Simulation summary

compound  system  method  remark  result
vacant O site in amorphous Ga–Zn oxide (Ga:Zn = 1:5)  mean over O sites bonded to 2 Ga + 1 Zn  r2SCAN meta-GGA  a learned potential made the glass; not checked against measurements  energy relative to the average O site, charge +2 0.51 eV
V_O defect in amorphous In-Ga-Zn oxide, In/Ga/Zn = 3/1/2  mean over O sites bonded to 1 In + 3 Zn  r2SCAN meta-GGA  a learned potential made the glass; not checked against measurements  energy relative to the average O site, charge +2 -0.19 eV
H_i in a-InGaZnO$_4$  mean over O sites bonded to 2 Ga + 2 Zn  r2SCAN meta-GGA  a learned potential made the glass; not checked against measurements  energy relative to the average O site, charge +1 0.03 eV
V_O defect in amorphous In-Ga-Zn oxide, In/Ga/Zn = 4/2/3  mean over O sites bonded to 1 In + 2 Ga  r2SCAN meta-GGA  a learned potential made the glass; not checked against measurements  energy relative to the average O site, charge +2 0.04 eV
H interstitial in 4:1:1 (In:Ga:Zn) amorphous In-Ga-Zn oxide  mean over O sites bonded to 3 In + 1 Zn  r2SCAN meta-GGA  a learned potential made the glass; not checked against measurements  energy relative to the average O site, charge +1 0.08 eV
V_O defect in amorphous In-Ga-Zn oxide, In/Ga/Zn = 5/1/6  mean over O sites bonded to 4 In  r2SCAN meta-GGA  a learned potential made the glass; not checked against measurements  energy relative to the average O site, charge +2 0.14 eV
V_O defect in amorphous In-Ga-Zn oxide, In/Ga/Zn = 1/3/2  mean over O sites bonded to 2 In + 1 Zn  r2SCAN meta-GGA  a learned potential made the glass; not checked against measurements  energy relative to the average O site, charge +2 -0.22 eV
H interstitial in 1:1:4 (In:Ga:Zn) amorphous In-Ga-Zn oxide  mean over O sites bonded to 1 In + 2 Zn  r2SCAN meta-GGA  a learned potential made the glass; not checked against measurements  energy relative to the average O site, charge +1 -0.31 eV